{"compound": "vacuum-separated Hf0.5Zr0.5O2 (201) slab containing 8 cation planes and constructed from the antipolar orthorhombic structure (space group Pbca)", "system": "Miller indices referred to a 10.0 × 5.2 × 5.1 Å cell, alternating Hf and Zr planes, clean surface", "method": "PBEsol on r2SCAN+rVV10 geometries", "remark": "not checked against measurements", "E_surf (mean of both faces) [J m-2]": 1.53, "relative energy with the bulk monoclinic (P21/c) phase set to zero [meV per cation]": 485.6, "parent bulk phase energy with the monoclinic (P21/c) bulk set to zero [meV per cation]": 40.9, "magnitude of the vacuum-level offset between the two faces [eV]": 0.01}
{"compound": "polar Pca2₁ phase of Hf0.5Zr0.5O2 with 3.12 cat.% Mg and compensating vacancies on 1.56% of O sites", "system": "(111) film with εxx = εyy = -2% in the film plane, one quasirandom Zr16Hf15MgO63 supercell, monodomain, index 1 for the long axis, index 3 for the polarization direction relative to fluorite", "method": "LDA", "remark": "not checked against measurements", "piezoelectric stress coefficient e33 [C m⁻²]": -2.00, "piezoelectric stress coefficient e31 [C m⁻²]": -0.79, "piezoelectric stress coefficient e32 [C m⁻²]": -1.61, "piezoelectric stress coefficient e15 [C m⁻²]": -0.10, "piezoelectric stress coefficient e24 [C m⁻²]": 0.77}
{"compound": "interstitial H at the Σ11 (113)[1-10] symmetric tilt grain boundary in fluorite CoSi2", "system": "one solute atom per 0.94 nm²", "method": "r2SCAN", "remark": "not checked against measurements; the host has moments that may be an artifact; the fracture surfaces are metastable", "Δ(2γ_int) per solute atom in the Rice-Wang model, solute at its most stable site on either fracture surface (negative = embrittling) [eV]": -0.90, "ΔW_sep (solute at its lowest-energy fracture-surface site) [J m-2]": -0.15, "solute segregation energy to the free surface of CoSi2, interstitial bulk reference, most favourable site on either fracture surface (negative favours segregation) [eV]": -1.41}
{"compound": "pristine RuAl(110)", "system": "surface Al atom (bonded to 6 Ru and 4 Al, and to B of the adsorbate; level with the adsorbate-free surface's top heavy atom) beside intact adsorbed BH3, adsorbate coverage of 1.00 per nm²", "method": "PBEsol ΔSCF on r2SCAN+rVV10 geometries", "remark": "its lab check passed, but had no case like this; partly dissociated, with a bond stretched by over 18%; its calibration, in a metal, may not carry over", "Al 2p3/2 BE (vs. EF, one-point calibration to experiment) [eV]": 71.98}
{"compound": "surface obtained from bare rutile TiO2(110) by removing 3.5 O per nm² and incorporating 2 Cl for every O lost", "system": "removal of one surface atom as TiCl4(g), periodic surface cell, 1.15 nm² in area", "method": "HSE06//r2SCAN+rVV10", "remark": "not checked against measurements; an upper bound; sensitive to the slab's thickness", "ΔE_removal at the most favorable site found, with any ligands drawn from the surface [eV]": 1.72}
{"compound": "Zn/Zr co-substituted wurtzite AlN with cation-site fractions of 8.33% Zn and 8.33% Zr", "system": "(0001) film, +2% biaxial strain, one Al40Zn4Zr4N48 SQS", "method": "r2SCAN+rVV10", "average Born effective charge of N perpendicular to the c axis [e]": -2.63, "average Born effective charge of N along the c axis [e]": -2.85}
{"compound": "α-quartz SiO2", "space_group": "P3221", "system": "interstitial H next to interstitial H, net spin 1 μB at charge -1 and 0 μB at charge -2", "method": "HISS", "remark": "one charge is never the lowest (negative U); the pair isn't bound at some charges; one vibration describes it poorly; such values missed their lab check", "electron–phonon coupling strength (Huang–Rhys factor) in charge state -1, from the geometry of charge state -2": 74, "effective vibrational energy ħΩ of the charge -1 state along the -1/-2 configuration coordinate [meV]": 33, "electron–phonon coupling strength (Huang–Rhys factor) in charge state -2, from the geometry of charge state -1": 51, "effective vibrational energy ħΩ of the charge -2 state along the -1/-2 configuration coordinate [meV]": 51, "spectral width of the emission at T = 0 K (h⁺ capture, initial q = -2) [eV]": 0.63}
{"compound": "GeCl2 adsorbed on hydroxylated α-Al2O3(0001), with 15.3 bridging OH per nm²", "system": "coverage 0.73 per nm², intact", "method": "r2SCAN+rVV10", "minimum Ge-O distance between adsorbate Ge and surface O [Å]": 2.05, "d_min(H···Cl) for O-H···Cl hydrogen bonds donated by the surface [Å]": 2.23, "maximum adsorption-induced Ge–Cl bond length change [Å]": 0.142}